crystal  symmetry  system  method  mean distance from Mo to its 6 nearest neighbours [Å]
Nb2MoWS2Se6  Pmm2  m/n superlattice, m = 1, n = 1  r²SCAN+rVV10  2.540